Calculated properties

r²SCAN+rVV10 gives tetragonal WNbCu6Te8 (space group P-4m2) a local magnetic moment on Nb of 0.07 μB and a local magnetic moment on W of 0.46 μB.
r2SCAN predicts that tetragonal Cu4Zr (space group I4/m) has a bare conduction-electron plasma energy Ep of 4.05 eV, a smallest principal Drude plasma energy ħω_p of 3.68 eV, a lowest plasmon energy of 14.35 eV, a −Re(ε)/Im(ε) at a wavelength of 633 nm of 0.08, a solar absorptance αs (opaque) of 42 % and a light transmittance τv of a 10 nm layer of 24 %.
r2SCAN gives Gd2W2O9 (space group Pbcn) an electron density-of-states effective mass of 4.6 m_e, a conduction band effective density of states Nc at room temperature of 2.5e+20 cm^-3, an E(next same-spin CB) − E(lowest CB) of 0.00 eV, a hole effective mass of 2.6 m_e, a hole density-of-states effective mass of 6.5 m_e and a VB effective density of states at room temperature of 4.2e+20 cm^-3.
r2SCAN gives orthorhombic BiIn14Mg (space group Amm2) a bandgap calculated with spin–orbit coupling (SOC) of 0.00 eV.
r2SCAN gives Mg3Au4In (space group P4/mmm) a main component Vzz of the EFG tensor at In of 0.72 ×10²¹ V/m², a quadrupole asymmetry parameter for indium of 0.00, an In quadrupolar coupling constant CQ (absolute value) of 13.3 MHz and a highest nuclear quadrupole resonance frequency of indium of 2.22 MHz.
r2SCAN predicts that cubic Al2Rh6B (space group Fm-3m) has a modulus of rigidity (G) of 103 GPa, a Young modulus of 269 GPa, a Poisson's ratio of 0.31, a ρ of 9.53 g/cc, a B of 236 GPa and a universal anisotropy index A^U of 0.24.
r2SCAN predicts that cubic La6Si2ON (space group Fm-3m) has a plasma energy of 4.48 eV, a Fermi-surface rms average of vF of 5.24 ×10⁵ m/s and an electrical resistivity times electron MFP of 13.2 ×10⁻¹⁶ Ω m².
r²SCAN+rVV10 predicts that InTeS2 (space group R-3m) has a 450 nm reflectance of 24 %, a 550 nm reflectance of 28 %, a 633 nm reflectance of 45 % and a 650 nm reflectance of 48 %.
r²SCAN+rVV10 gives cubic U3PaRb4S12 (space group Im-3m) a Rb 4p PDOS per atom integrated over occupied states of 6.0, a DOS-weighted average of E − E_VBM over occupied Rb 4p states of -10.13 eV, a Pa 6d PDOS per atom integrated over occupied states of 2.8, a Pa 5f PDOS per atom integrated over occupied states of 1.7, a DOS-weighted average of E − E_VBM over occupied Pa 5f states of -1.65 eV and a U 6d PDOS per atom integrated over occupied states of 2.7.
r2SCAN predicts that orthorhombic CrGeON (space group Pmc2_1) has an average partial charge on chromium by Bader partitioning of 0.68 e, an average partial charge on germanium by Bader partitioning of 2.29 e, an average partial charge on oxygen by Bader partitioning of -1.31 e and an average partial charge on nitrogen by Bader partitioning of -1.67 e.
r²SCAN+rVV10 predicts that NbF5 (space group C2/m) has an average partial charge on niobium by Bader partitioning of 3.15 e and an average partial charge on fluorine by Bader partitioning of -0.63 e.
r²SCAN+rVV10 gives rhombohedral Ga2TlRbBr8 (space group R-3) a DOS-weighted average of E − E_VBM over occupied Ga 4s states of -7.11 eV, a Ga 4p PDOS per atom integrated over occupied states of 1.6, a Br 4p PDOS per atom integrated over occupied states of 5.3 and a DOS-weighted average of E − E_VBM over occupied Br 4p states of -1.45 eV.
r2SCAN gives Sc3PdSe (space group Cmcm) a formation energy of -1.05 eV per atom.
r2SCAN gives trigonal Al2AuCu3Zr2 (space group P3m1) a partial DOS of Zr 4d states at EF per eV and Zr atom of 0.80, a partial DOS of Cu 3d states at EF per eV and Cu atom of 0.10, a partial DOS of Au 5d states at EF per eV and Au atom of 0.12 and a partial DOS of Al 3p states at EF per eV and Al atom of 0.37.
r2SCAN gives rhombohedral Ga2Zn2Au2Ca (space group R-3m) a density of states at the Fermi level of 0.31 per eV per atom.
r²SCAN+rVV10 predicts that monoclinic YCsSiS4 (space group P2_1) has an average QTAIM atomic volume of Cs of 38.0 Å³, an average QTAIM atomic volume of Y of 14.7 Å³, an average QTAIM atomic volume of Si of 5.4 Å³ and an average QTAIM atomic volume of S of 31.8 Å³.
r²SCAN+rVV10 predicts that orthorhombic ScNa2Cl5 (space group Cmcm) has a formation energy of -2.27 eV per atom.
r2SCAN gives orthorhombic Ga4PdSr (space group Cmcm) a small-sphere absorption in water over the 400–700 nm range of 15 μm²/μm³ and a small-sphere absorption in water over the 700–1350 nm range of 3.2 μm²/μm³.
r²SCAN+rVV10 predicts that monoclinic GaK3Se3 (space group P2_1/c) has a theoretical energy band gap of 2.76 eV.
r²SCAN+rVV10 shifted to the HSE06 gap gives C10H6N2O4S (space group P-1) a RI at 589 nm (vibration direction 48° from a) of 1.56, a principal refractive index at 589 nm (axis inclined 51° to c) of 2.12 and a refractive index for 589 nm light polarised at an angle of 39° to the b-axis of 2.60.
r²SCAN+U predicts that Fe8O9 (space group P-1) has a C11 of 235 GPa, a C12 of 108 GPa, a C13 of 107 GPa, a C22 of 261 GPa, a C23 of 118 GPa and a C33 of 252 GPa.
r2SCAN predicts that Y2PdPt5 (space group Pbam) has an imaginary part of the interband dielectric function at 0.5 eV of 26, an imaginary part of the interband dielectric function at 0.75 eV of 15, an imaginary part of the interband dielectric function at 1 eV of 10, an imaginary part of the interband dielectric function at 1.25 eV of 11, an imaginary part of the interband dielectric function at 1.5 eV of 21 and an imaginary part of the interband dielectric function at 2 eV of 23.
r²SCAN+rVV10 shifted to the HSE06 gap predicts that triclinic C16H12FNO2S (space group P-1) has a long-wavelength limit of the optical refractive index n∞ of 1.80, a high-frequency dielectric constant of 3.25, a n at 589 nm of 1.86, a long-wavelength Δn of 0.328, a birefringence at 589 nm of 0.394 and a Vd of 19.
HSE06 gives trigonal MgCu2K3Cl9 (space group P-3m1) a theoretical energy band gap of 1.07 eV.
r²SCAN+SOC gives orthorhombic GaCuLa2Se5 (space group Cmc2_1) a SOC-induced valence-band spin splitting of 0.00 meV, a valence-band linear Rashba/Dresselhaus spin-splitting coefficient of 0.11 eV Å, a SOC-induced conduction-band spin splitting of 0.00 meV and a conduction-band spin-splitting coefficient α of 0.25 eV Å.
r2SCAN predicts that orthorhombic Ru2MgY6 (space group Immm) has a modulus of rigidity (G) of 27.0 GPa, a Young modulus of 70.1 GPa, a Poisson's ratio of 0.30, a ρ of 5.28 g/cc, a B of 57.8 GPa and a universal anisotropy index A^U of 0.06.
r2SCAN predicts that orthorhombic Zn2AuAgCu (space group Cmcm) has a theoretical energy band gap of 0.00 eV.
r2SCAN predicts that tetragonal Zn2YCa2 (space group P4/mbm) has a formation energy of -0.17 eV per atom.
r2SCAN gives orthorhombic Pd6MoTi (space group Pmm2) a modulus of rigidity (G) of 69.3 GPa, a Young modulus of 187 GPa, a Poisson's ratio of 0.35, a ρ of 11 g/cc, a B of 210 GPa and a universal anisotropy index A^U of 0.82.
r2SCAN gives monoclinic PtPd3Zr4 (space group Pm) a reflectance dip wavelength of 410 nm and a reflectivity at the dip wavelength of 38 %.
r2SCAN predicts that cubic RuMg23Y6 (space group Fm-3m) has a V/N of 24.4 Å^3/atom.
r2SCAN predicts that monoclinic SnGaPt2Sr (space group P2_1/m) has a Pt 5d PDOS per atom integrated over occupied states of 9.1, a centre of gravity of the occupied Pt 5d states with respect to the Fermi energy of -3.43 eV, a Ga 4s PDOS per atom integrated over occupied states of 1.3, a centre of gravity of the occupied Ga 4s states with respect to the Fermi energy of -6.52 eV, a Ga 4p PDOS per atom integrated over occupied states of 2.2 and a centre of gravity of the occupied Ga 4p states with respect to the Fermi energy of -3.20 eV.